We ran r²SCAN on r²SCAN+rVV10 geometries on a C atom (in C2H5O; bonded to 3 H and C) of reacted EtOH (split into C2H5O (on Si) and H (on N)) on bare (0001)-oriented β-Si$_3$N$_4$ surface (adsorbed at a surface density of 0.67 × 10¹⁴ per cm²) (remark: the surface is metastable, as it has a lower form; other products may be lower) and found that its Bader charge of C (ground state) is 0.04 e, its Bader charge of C (with the core hole, counting its charge) is -1.09 e and its adsorbate's gain of Bader electrons with the core hole (which overstates the charge transfer) is 0.09.
When a C atom (in C9H17N2Zr; bonded to 3 H and N; one of 4 alike) of reacted ZrCp(NMe2)3 (split into C9H17N2Zr (on Mo and O) and C2H6N (on Mo)) on Mo(110), with half a layer of O in threefold hollows (2×1) (coverage 0.89 per nm²) is calculated with r²SCAN on r²SCAN+rVV10 geometries (remark: other products may be lower), the Bader charge of C (ground state) is 0.31 e, the Bader charge of C (with the core hole, counting its charge) is -0.78 e, the adsorbate's gain of Bader electrons with the core hole (which overstates the charge transfer) is 0.47 and the range of the initial-state C 1s shifts over the like atoms (highest less lowest) is 0.26 eV.